DFT results

## amorphous HfO2 with 6.7 OH per nm², then modified (OH replaced by Br: 0.8 per nm²), recoil ejection of Br from the surface, kick along the outward normal to the Br atom, which has 1 Br-Hf bond to the surface and is outermost, 1.19 nm² cell at 0 K, one trajectory after a recoil of 5.808 eV
r2SCAN molecular dynamics results
remark: a learned potential made the glass
net upward shift of the bromine atom 14.8 fs into the trajectory: 0.54 angstrom
net upward shift of the bromine atom 28.3 fs into the trajectory: 1.01 angstrom
net upward shift of the bromine atom 44.8 fs into the trajectory: 1.54 angstrom
net upward shift of the bromine atom 61.3 fs into the trajectory: 2.02 angstrom
net upward shift of the bromine atom 79.3 fs into the trajectory: 2.51 angstrom